We ran r²SCAN on a Zr_Hf center (next to 1 C and 5 N) in Hf4CN3 in C2/m (25% Zr substitution) and found that its average DOS within approximately ±0.4 eV of the Fermi level is 0.261 states/eV per atom.

When a Te_P center in titanium silver zinc phosphide TiAgZn3P4 in P-43m (substitution level 1/16) is calculated with r2SCAN+SOC (remark: doubtful), the average DOS within approximately ±0.4 eV of the Fermi level is 0.314 states/eV per atom.

When a Fe_Mo center (site 2 of 2) in zirconium niobium molybdenum sulfide ZrNbMo2S8 in P3m1 (substitution level 1/6) is calculated with vdW-DF-C09, the average DOS within approximately ±0.4 eV of the Fermi level is 0.392 states/eV per atom, the degree of spin polarisation around EF is 14.83 %, the net spin magnetisation per cell is 1.604 μB and the max. atomic spin moment ms is 1.167 μB.

We ran PBE on the tungsten titanium silicide WTi3Si4 in Pmm2 (-0.5% biaxial strain in the (001) plane ({10-10} of the parent hexagonal lattice)) and found that its average DOS within approximately ±0.4 eV of the Fermi level is 0.569 states/eV per atom.

When the magnesium copper zinc oxide Mg2CuZnO4 in Pmmm is calculated with LAK, the average DOS within approximately ±0.4 eV of the Fermi level is 0.319 states/eV per atom.

When the La-Ag-Mg-In compound La2Ag4MgIn in P4/mmm is calculated with PBE, the average DOS within approximately ±0.4 eV of the Fermi level is 0.631 states/eV per atom and the E_mix (ref. LaAg2In and LaAg2Mg, both Fm-3m) is 3.219 meV atom⁻¹.

When In3NAs2 in P3m1 is calculated with MS2, the average DOS within approximately ±0.4 eV of the Fermi level is 0.125 states/eV per atom.

We ran revTPSS on a neutral Nb-on-Hf antisite in HfNb3N4 in Imm2 (32-atom cell) and found that its average DOS within approximately ±0.4 eV of the Fermi level is 0.286 states/eV per atom.